Computed values

Within r²SCAN on HSE06 geometries, substitutional Si on the B site complexed with the B vacancy in BN in No. 216 (charge 0, spin 1, about Cs symmetry, nucleus: B with 4 N at 1.52 to 1.59 Å, 3.06 Å from the atom with the most spin, mean of 2 alike) is found to have a CQ(¹¹B) of -0.54 MHz and a net spin within the atom's Voronoi cell of -0.002 electrons.